Al4CoB2O10 [P2_1/c] by r2SCAN+U → electron density-of-states effective mass 11 m_0, effective density of states at the conduction band edge at room temperature 9.2e+20 cm⁻³, energy separation to the next conduction band of the same spin 0.00 eV, E_CBM(opposite spin) − E_CBM 2.40 eV, hole effective mass mp* 9.5 m_0, mh* (DOS) 7.9 m_0
Na3GdBr6 [P21/c] by r2SCAN+rVV10 → electron density-of-states effective mass 31 m_0, effective density of states at the conduction band edge at room temperature 4.3e+21 cm⁻³, energy separation to the next conduction band of the same spin 0.00 eV, E_CBM(opposite spin) − E_CBM 1.07 eV, hole effective mass mp* 1.9 m_0, mh* (DOS) 1.5 m_0
CoNaCsCl4 [P2_1/m] by r2SCAN+U+rVV10 → electron density-of-states effective mass 17 m_0, effective density of states at the conduction band edge at room temperature 1.8e+21 cm⁻³, energy separation to the next conduction band of the same spin 0.00 eV, hole effective mass mp* 19 m_0, mh* (DOS) 14 m_0, effective valence band density of states (300 K) 1.3e+21 cm⁻³
NaScSi2O6 [C2/c] by DFT-r2SCAN → electron density-of-states effective mass 9.3 m_0, effective density of states at the conduction band edge at room temperature 7.1e+20 cm⁻³, energy offset of the second conduction band from the first 0.00 eV, hole effective mass mp* 2.4 m_0, mh* (DOS) 2.3 m_0, effective valence band density of states (300 K) 9e+19 cm⁻³
sodium yttrium tetrafluoride [P4/mmm] by DFT-r2SCAN → electron density-of-states effective mass 0.71 m_0, effective density of states at the conduction band edge at room temperature 1.5e+19 cm⁻³, energy offset of the second conduction band from the first 0.07 eV, hole effective mass mp* 2.8 m_0, mh* (DOS) 3.6 m_0, effective valence band density of states (300 K) 1.7e+20 cm⁻³
strontium cobalt vanadate [I4_1cd] by r2SCAN+U → electron density-of-states effective mass 9.0 m_0, effective density of states at the conduction band edge at room temperature 6.8e+20 cm⁻³, energy separation to the next conduction band of the same spin 0.00 eV, hole effective mass mp* 14 m_0, mh* (DOS) 11 m_0, effective valence band density of states (300 K) 9.7e+20 cm⁻³
ZnCaBaP2 [Cmc2_1] by r2SCAN+rVV10 → electron density-of-states effective mass 1.2 m_0, effective density of states at the conduction band edge at room temperature 3.2e+19 cm⁻³, energy offset of the second conduction band from the first 1.13 eV, hole effective mass mp* 0.45 m_0, mh* (DOS) 0.66 m_0, effective valence band density of states (300 K) 1.3e+19 cm⁻³
TiK2P2 [Ibam] by r2SCAN+rVV10 → electron density-of-states effective mass 2.0 m_0, effective density of states at the conduction band edge at room temperature 7e+19 cm⁻³, energy offset of the second conduction band from the first 0.10 eV, hole effective mass mp* 0.53 m_0, mh* (DOS) 2.0 m_0, effective valence band density of states (300 K) 7e+19 cm⁻³
C17H13ClO2 [P2_1] by r2SCAN+rVV10 → electron density-of-states effective mass 5.8 m_0, effective density of states at the conduction band edge at room temperature 3.5e+20 cm⁻³, energy offset of the second conduction band from the first 0.00 eV, hole effective mass mp* 4.9 m_0, mh* (DOS) 4.7 m_0, effective valence band density of states (300 K) 2.6e+20 cm⁻³
Cs2RbUBr8 [P2/m] by r2SCAN+rVV10 → electron density-of-states effective mass 9.0 m_0, effective density of states at the conduction band edge at room temperature 6.8e+20 cm⁻³, energy separation to the next conduction band of the same spin 0.00 eV, E_CBM(opposite spin) − E_CBM 0.40 eV, hole effective mass mp* 5.1 m_0, mh* (DOS) 4.8 m_0
Pd3Rb6Br4Cl8 [Amm2] by r2SCAN+rVV10 → electron density-of-states effective mass 1.6 m_0, effective density of states at the conduction band edge at room temperature 5.3e+19 cm⁻³, energy offset of the second conduction band from the first 0.19 eV, hole effective mass mp* 5.8 m_0, mh* (DOS) 5.6 m_0, effective valence band density of states (300 K) 3.3e+20 cm⁻³
MgFrSb [P4/nmm] by r2SCAN+rVV10 → electron density-of-states effective mass 0.39 m_0, effective density of states at the conduction band edge at room temperature 6.2e+18 cm⁻³, energy offset of the second conduction band from the first 0.31 eV, hole effective mass mp* 0.65 m_0, mh* (DOS) 1.8 m_0, effective valence band density of states (300 K) 6e+19 cm⁻³
Na2VBr2Cl2 [Cmmm] by r2SCAN+U+rVV10 → electron density-of-states effective mass 9.4 m_0, effective density of states at the conduction band edge at room temperature 7.3e+20 cm⁻³, energy separation to the next conduction band of the same spin 0.13 eV, hole effective mass mp* 19 m_0, mh* (DOS) 25 m_0, effective valence band density of states (300 K) 3.1e+21 cm⁻³
PuZnRbSe3 [Cmcm] by r2SCAN+rVV10 → electron density-of-states effective mass 4.5 m_0, effective density of states at the conduction band edge at room temperature 2.4e+20 cm⁻³, energy separation to the next conduction band of the same spin 0.07 eV, E_CBM(opposite spin) − E_CBM 0.98 eV, hole effective mass mp* 1.1 m_0, mh* (DOS) 1.5 m_0
PuCoNiO6 [P-31c] by r2SCAN+U → electron density-of-states effective mass 6.4 m_0, effective density of states at the conduction band edge at room temperature 4.1e+20 cm⁻³, energy separation to the next conduction band of the same spin 0.00 eV, E_CBM(opposite spin) − E_CBM 0.28 eV, hole effective mass mp* 3.3 m_0, mh* (DOS) 4.6 m_0
Cs2KU2Si4O14 [P2/m] by r2SCAN+U → electron density-of-states effective mass 17 m_0, effective density of states at the conduction band edge at room temperature 1.8e+21 cm⁻³, energy separation to the next conduction band of the same spin 0.02 eV, E_CBM(opposite spin) − E_CBM 0.19 eV, mh* (DOS) 16 m_0, effective valence band density of states (300 K) 1.7e+21 cm⁻³
CuEr2KSe4 [Cmcm] by DFT-r2SCAN → electron density-of-states effective mass 0.96 m_0, effective density of states at the conduction band edge at room temperature 2.4e+19 cm⁻³, energy offset of the second conduction band from the first 0.00 eV, hole effective mass mp* 0.71 m_0, mh* (DOS) 0.92 m_0, effective valence band density of states (300 K) 2.2e+19 cm⁻³
MnP4O12 [P2_1/c] by r2SCAN+U → electron density-of-states effective mass 2.7 m_0, effective density of states at the conduction band edge at room temperature 1.1e+20 cm⁻³, energy separation to the next conduction band of the same spin 0.24 eV, E_CBM(opposite spin) − E_CBM 1.12 eV, hole effective mass mp* 21 m_0, mh* (DOS) 19 m_0
barium rhenium hydride [Cmcm] by DFT-r2SCAN → electron density-of-states effective mass 1.4 m_0, effective density of states at the conduction band edge at room temperature 3.9e+19 cm⁻³, energy offset of the second conduction band from the first 0.76 eV, hole effective mass mp* 1.2 m_0, mh* (DOS) 1.2 m_0, effective valence band density of states (300 K) 3.2e+19 cm⁻³
NH4In(HPO3)2 [P63mc] by r2SCAN+rVV10 → electron density-of-states effective mass 0.75 m_0, effective density of states at the conduction band edge at room temperature 1.6e+19 cm⁻³, energy offset of the second conduction band from the first 0.03 eV, hole effective mass mp* 2.4 m_0, mh* (DOS) 4.3 m_0, effective valence band density of states (300 K) 2.3e+20 cm⁻³
niobium(V) oxytriiodide [C2] by r2SCAN+rVV10 → electron density-of-states effective mass 7.9 m_0, effective density of states at the conduction band edge at room temperature 5.6e+20 cm⁻³, energy offset of the second conduction band from the first 0.13 eV, hole effective mass mp* 1.0 m_0, mh* (DOS) 3.1 m_0, effective valence band density of states (300 K) 1.4e+20 cm⁻³
La4B6O15 [C2/c] by DFT-r2SCAN → electron density-of-states effective mass 5.1 m_0, effective density of states at the conduction band edge at room temperature 2.9e+20 cm⁻³, energy offset of the second conduction band from the first 0.00 eV, hole effective mass mp* 7.3 m_0, mh* (DOS) 9.2 m_0, effective valence band density of states (300 K) 7e+20 cm⁻³
PaSc2Cs2Se6 [C2/m] by r2SCAN+rVV10 → electron density-of-states effective mass 1.5 m_0, effective density of states at the conduction band edge at room temperature 4.7e+19 cm⁻³, energy separation to the next conduction band of the same spin 0.10 eV, E_CBM(opposite spin) − E_CBM 0.08 eV, mh* (DOS) 13 m_0, effective valence band density of states (300 K) 1.2e+21 cm⁻³
Na3Ag3As2 [R-3m] by DFT-r2SCAN → electron density-of-states effective mass 0.41 m_0, effective density of states at the conduction band edge at room temperature 6.6e+18 cm⁻³, energy offset of the second conduction band from the first 0.61 eV, hole effective mass mp* 0.59 m_0, mh* (DOS) 1.2 m_0, effective valence band density of states (300 K) 3.5e+19 cm⁻³